Calculated properties

DFT (PBEsol) predicts that the point defect Vac_{Se}^{0} (site 1 of 5) in a sheet of TiSn4S5Se5 (30-atom cell) (remark: doubtful: it relaxed to a cell whose proportions differ from the given one's by over 8%) has an ionization potential of 5.49 eV.
N12 gives the point defect Lu_{Sc} in a sheet of ScOBr (1 in 8) an ionization potential of 7.03 eV.
hybrid DFT (HSE06) gives the (110) surface of InMnI3 in #12 (8.5 Å film) (remark: not the ground state) an ionization potential of 6.34 eV.
PBEsol+U predicts that the (100) surface of VAlO3 in P21/m (4.9 Å film) (remark: not the ground state) has an ionization potential of 5.33 eV.